Calculated properties

Task: estimate the r2SCAN+rVV10 result for the etch step H2O2(g) → H2O (near the surface, with no covalent bond to it) + O (on the site's own Si and its neighbour Si), with the surface's Si-Si (the named bond) parted (the first reaction of H2O2 near the Si-Si chain bond of (*Si)(*SiH)2SiH) on Si(110) with a single hydrogen atom chemisorbed on each first-layer silicon atom (1.25 nm² surface cell).
Answer: change in the slab's outward dipole per simulation cell on going from the unreacted surface to the saddle point -0.04 e Å, partial atomic charge (Hirshfeld) of the reacting Si in the transition structure 0.11 e and outward dipole moment of the cell with the products adsorbed, relative to the unreacted surface -0.06 e Å